Computed values

* a-Ge40Sb16Se21S23 (at.%): r2SCAN with HSE06's shift (remark: a learned potential made the glass) refractive index at 1550 nm 3.778
* amorphous Co65B35: r2SCAN meta-GGA (remark: a learned potential made the glass) density 7.928 g/cm³, mean coordination 11.9, mean bond length 2.325 Å, formation energy -0.0352 eV/atom
* a-Si0.66Al0.22B0.12O0.88N0.64: r2SCAN meta-GGA (remark: a learned potential made the glass) static dielectric constant 6.23
* a-Hf0.5Lu0.39Si0.11O0.77N0.69: r2SCAN meta-GGA (remark: a learned potential made the glass) static dielectric constant 19.1